Simulation summary

crystal & space group & theory & remark & E_f [eV atom⁻¹] \\
\hline
AgIn₅ & Cmmm & TM & doubtful: it includes the strain energy of another functional's geometry & 0.0 \\
Pb₅MgSe₃Te₃ & P3m1 & r2SCAN meta-GGA & - & -0.7 \\
K₄Cu₂AsSb & Amm2 & r2SCAN meta-GGA & - & -0.4 \\
SmCoSn & P4/nmm & PET-OMat-S (machine-learned potential) & - & -0.5 \\
Sc2BiSe & Pmmn & TPSS & doubtful: it includes the strain energy of another functional's geometry & -1.2 \\
Hf₂PtNiSi₂ & R3m & r2SCAN meta-GGA & - & -1.0 \\
NiB₄ & R-3m & DFT-LDA & - & -0.1 \\
MgCuSSe & R3m & HSE06 hybrid DFT & doubtful: it includes the strain energy of another functional's geometry & -0.7 \\
Zr₂PdNiCu₂In₂ & P-4m2 & PET-OMat-S (machine-learned potential) & - & -0.4 \\
B₄N₃P & Amm2 & DFT (PBEsol) & - & -0.7 \\
TiVSn2S8 & P-3m1 & HSE06+D3(BJ) & doubtful: it includes the strain energy of another functional's geometry & -0.9 \\
W₃B₄ & Immm & MACE-MPA-0 (machine-learned potential) & - & -0.3 \\